[HISS] O vacancy near the amorphous ZrO2/amorphous Al2O3 interface, at a depth of 0.9 Å in amorphous Al2O3 from interface 1 (remark: one site in one model; includes a wider rearrangement of the stack; a lower structure may be missing; the same calculation in HSE06 missed its lab check): (+2/0) charge transition level above the VBM of amorphous ZrO2 = 4.79 eV